DFT results

## (010) ordered Ga0.5Al0.5Sb surface (Cm), d_slab = 11.2 Å
PW91 results
density of states within about 0.2 eV of the Fermi level: 0.301 states/eV per atom